Ni4SiGe (No. 31) | r2SCAN | ρ_calc 8.335 g/cc | nearest-neighbor distance averaged over all atoms 2.323 Å | cell length a 3.727 Å | b 5.059 Å | length of lattice vector c 7.091 Å | mean bond length between the Ni site and its 13 nearest neighbours 2.563 Å
Sr2MoO5 (No. 107) | HSE06 | ρ_calc 4.231 g/cc | nearest-neighbor distance averaged over all atoms 1.985 Å | cell length a 5.975 Å | length of lattice vector c 7.723 Å | mean bond length between the Sr site and its 4 nearest neighbours 2.472 Å
LaPdAl (C2/m) | r2SCAN | ρ_calc 6.482 g/cc | nearest-neighbor distance averaged over all atoms 2.660 Å | cell length a 11.57 Å | b 4.493 Å | length of lattice vector c 5.436 Å | angle between the a and c axes of the conventional cell 99.24 degrees
Y4AgAl3 (No. 25) | r2SCAN | ρ_calc 4.566 g/cc | nearest-neighbor distance averaged over all atoms 2.927 Å | cell length a 3.824 Å | b 4.488 Å | length of lattice vector c 11.54 Å | mean bond length between the Ag site and its 9 nearest neighbours 3.045 Å